Computed values

[DFT-r2SCAN] Y2SiTe [I41/amd]: formation enthalpy = -1.2 eV atom⁻¹
[DFT-r2SCAN] Ti-Mo-Ir compound Ti3MoIr [I4mm, #107]: formation enthalpy = -0.5 eV atom⁻¹
[DFT-r2SCAN] Pr-Rh-Al compound PrRhAl [Pnma, #62]: formation enthalpy = -0.8 eV atom⁻¹
[DFT-r2SCAN] CuTi32O4N12 [R-3m, #166], no spin: formation enthalpy = -1.4 eV atom⁻¹
[DFT-r2SCAN] SnO(SO4) [C2/c, #15]: formation enthalpy = -1.5 eV atom⁻¹
[DFT-r2SCAN] LaCuOSe (lanthanum copper oxyselenide) [P4/nmm, #129]: formation enthalpy = -2.2 eV atom⁻¹
[DFT-r2SCAN] praseodymium iron germanide PrFe2Ge2 [I4/mmm, #139]: formation enthalpy = -0.4 eV atom⁻¹
[DFT-r2SCAN] Ti-Fe-Be compound TiFeBe2 [Fm-3m, #225]: formation enthalpy = -0.1 eV atom⁻¹
[DFT-r2SCAN] Y5Ni2 [C2/c]: formation enthalpy = -0.2 eV atom⁻¹
[revTPSS] NbGe2 [P6222]: formation enthalpy = -0.5 eV atom⁻¹ [experiment: formation enthalpy = -20.8 kcal/mol (298 K)]
[r2SCAN+rVV10] ordered Hf0.2Ti0.8Te2 [P-3m1, #164]: formation enthalpy = -0.9 eV atom⁻¹
[DFT-r2SCAN] Rh-Pt-Sn compound Rh2PtSn4 [C2/m, #12]: formation enthalpy = -0.5 eV atom⁻¹
[r2SCAN+rVV10] BiSnO2Br [I4mm, #107]: formation enthalpy = -1.3 eV atom⁻¹
[DFT-r2SCAN] copper zinc indium sulfide CuZn3InS5 [P1, #1]: formation enthalpy = -0.8 eV atom⁻¹
[r2SCAN+rVV10] Sc4GeS2 [Cmcm]: formation enthalpy = -1.6 eV atom⁻¹
[r2SCAN+U] Ba8Ca8CrMo7F56 [P1, #1]: formation enthalpy = -3.7 eV atom⁻¹
[DFT-HSE06] tetragonal ZrOS [P4/nmm]: formation enthalpy = -2.7 eV atom⁻¹
[r2SCAN+rVV10] MnIn24Si11S36 [P1, #1]: formation enthalpy = -0.6 eV atom⁻¹
[r2SCAN+rVV10] Ag2HgSnTe2S2 [C2, #5]: formation enthalpy = -0.2 eV atom⁻¹
[DFT-r2SCAN] terbium cobalt germanide TbCoGe [Pnma, #62]: formation enthalpy = -0.6 eV atom⁻¹
[DFT-r2SCAN] Sc3Rh2In3 [P-62m]: formation enthalpy = -0.8 eV atom⁻¹
[r2SCAN+rVV10] B3 beryllium telluride: formation enthalpy = -0.5 eV atom⁻¹
[DFT-r2SCAN] silver copper tantalum telluride Ag2CuTaTe4 [P-42m, #111]: formation enthalpy = -0.3 eV atom⁻¹
[DFT-r2SCAN] Nd [P-3m1], no spin: formation enthalpy = 0.1 eV atom⁻¹